Simulation summary

crystal  space group  theory  remark  enthalpy of formation [eV/atom]
VMo2  C2/m, no. 12  LDA  doubtful: it includes the strain energy of another functional's geometry  -0.10
Rb2CuAuO4  Amm2, no. 38  SevenNet-l3i5 (machine-learned potential)  -  -0.90
Nb2AlC  R-3m  r2SCAN  -  -0.51
LaMnCoP2  I-4m2, no. 119  r2SCAN  -  -0.96